w-aluminum nitride, $\mathrm{Pd_{Al}}$ defect, charge 0, spin 3/2, about C3v symmetry, nucleus: N with 3 Al at 1.86 to 1.88 Å and 1 Pd at 2.08 Å, 2.08 Å from the atom with the most spin, mean of 4 alike / r²SCAN on HSE06 geometries (remark: in a test radical the isotropic part was over 25% off the all-electron value) / isotropic hyperfine parameter A$_{iso}$ of ¹⁴N: 10.6 MHz / axial part b of the ¹⁴N hyperfine interaction (A∥ = a$_{iso}$ + 2b): 4.07 MHz
wurtzite GaN [P63mc], Cd on Ga's site next to Ge on Ga's site, charge +1, spin 1/2, about C1 symmetry, nucleus: N with 3 Ga at 1.94 to 1.95 Å and 1 Cd at 2.27 Å, with the most spin / HSE / isotropic hyperfine parameter A$_{iso}$ of ¹⁴N: 20.9 MHz / axial part b of the ¹⁴N hyperfine interaction (A∥ = a$_{iso}$ + 2b): 27.4 MHz / C$_Q$(¹⁴N): 3.77 MHz / EFG asymmetry parameter η: 0.03 / spin density integrated over the atom's Voronoi cell: 0.566 electrons / PAW-sphere s spin population of the atom: 0.015 electrons
zincblende boron nitride, $\mathrm{Mg_{B}}$–$\mathrm{Mg_{B}}$ complex, charge -1, spin 1/2, about C2v symmetry, nucleus: N with 2 B at 1.46 Å and 2 Mg at 1.86 Å, with the most spin / r²SCAN on HSE06 geometries (remark: in a test radical the isotropic part was over 25% off the all-electron value) / isotropic hyperfine parameter A$_{iso}$ of ¹⁴N: 28.1 MHz / axial part b of the ¹⁴N hyperfine interaction (A∥ = a$_{iso}$ + 2b): 26.1 MHz